Simulation summary

formula  case  theory  remark  result
amorphous HfO₂ film surface with an areal OH density of 6.7/nm²  reaction O-H* + Hf(MeCp)2Me2 → O-Hf(MeCp)2Me* + CH4 (Hf(MeCp)2Me2 = dimethylbis(methylcyclopentadienyl)hafnium) at a full inhibitor layer of acetylacetone (enol) (bound by Hacac + OH* → C5H7O2* + H2O; 3.3 per nm²), in-plane cell area 1.19 nm²  ωB97M-V//r²SCAN+rVV10  not checked against measurements; from a constrained structure, not a true saddle; one patch of a glass that a learned potential made  transition-state energy (relative to the separated reactants) 2.90 eV; activation barrier (from the adsorbed state) 3.73 eV; shift of the transition-state energy by the inhibitor (inhibited less uninhibited surface, each at its best site) 3.34 eV
clean (111) surface of copper  reaction Cu(dmap)2 → Cu(dmap)* + dmap* (Cu(dmap)2 = bis(1-dimethylamino-2-propoxo)copper), in-plane cell area 1.48 nm²  r²SCAN+rVV10  this method missed its lab check on barriers; a higher saddle may lie on the way  transition-state energy (relative to the separated reactants) -2.18 eV
clean (0001) surface of ruthenium  reaction RuO4 → RuO3* + O* at a full inhibitor layer of 1-octanethiol (bound by OctSH → C8H17S* + ½ H2; 5.7 per nm²), less one molecule per cell,, in-plane cell area 1.57 nm²  r²SCAN+rVV10  not checked against measurements; from a constrained structure, not a true saddle; the reference layer relaxed to a lower form  transition-state energy (relative to the separated reactants) -4.28 eV; shift of the transition-state energy by the inhibitor (inhibited less uninhibited surface, each at its best site) 0.99 eV
bare TiN(100) slab  reaction [C6H6N]* + CCTBA → [C6H6N]Co2(CO)5(C6H10)* + CO (CCTBA = dicobalt hexacarbonyl tert-butylacetylene) at a full inhibitor layer of aniline (bound by aniline → C6H6N* + ½ H2; 4.5 per nm²), in-plane cell area 1.78 nm²  rev-vdW-DF2//r²SCAN+rVV10  not checked against measurements; from a constrained structure, not a true saddle  transition-state energy (relative to the separated reactants) 5.47 eV; activation barrier (from the adsorbed state) 6.01 eV